Task: estimate the r2SCAN+rVV10 result for the reaction [C2H5O]* + Hf(NMe2)4 → NMe2* + [C2H5O]Hf(NMe2)3 (Hf(NMe2)4 = tetrakis(dimethylamido)hafnium) at a full inhibitor layer of ethanol (bound by EtOH → C2H5O* + ½ H2; 6.7 per nm²), less one molecule per cell, on clean TiN(100) (1.78 nm² cell).
Answer: net Bader charge of the reacting Ti atom at the TS 1.99 e, net Bader charge of the reacting O atom at the TS -1.22 e, net Bader charge of the reacting Hf atom at the TS 2.47 e and net Bader charge of the reacting N atom at the TS -1.18 e

Task: estimate the r2SCAN+rVV10 result for the reaction Hf(NMe2)4 → Hf(NMe2)3* + NMe2* (Hf(NMe2)4 = tetrakis(dimethylamido)hafnium) at a full inhibitor layer of pyridine (bound by pyridine → C5H4N* + H*; 3.8 per nm²) on clean C54-TiSi2(001) (1.57 nm² cell) (remark: an unconfirmed saddle; the inhibitors move aside, over an unknown barrier; the slab has a lower form).
Answer: net Bader charge of the reacting Ti atom at the TS 1.41 e, net Bader charge of the reacting Hf atom at the TS 2.36 e and net Bader charge of the reacting N atom at the TS -1.19 e

Q: What does r2SCAN+rVV10 give for the etch step *TiBr + HBr(g) → *TiBr-Br + H (on 1 O) (HBr splitting its H-Br bond; once the site has reacted with 1 HBr) on adsorbate-free rutile-type TiO2(110) (1.15 nm² cell) (remark: sensitive to the slab's thickness; the saddle covers only a later part of the step)?
A: The Bader charge of the reacting Ti at the TS is 2.32 e, the Bader charge of the reacting O at the TS is -1.24 e, the Bader charge of the reacting Br at the TS is -0.36 e and the Bader charge of the reacting H at the TS is 0.32 e.